DFT results

At the r²SCAN on r²SCAN+rVV10 geometries level, the reaction Si-CH3 + CH3OH → Si-OCH3 + CH4 of one molecule with one Si-CH3 bond in Si36N22C28H54 model of a-SiCN:H at 39 at% H (minimum encountered when sampling such bonds) (remark: barely checked against measurements; the glass is a bond-switching model; probably about 0.2 eV too low, to judge by coupled cluster on molecules) shows a transition state energy ETS (referenced to the free gas and pristine glass) of 1.58 eV.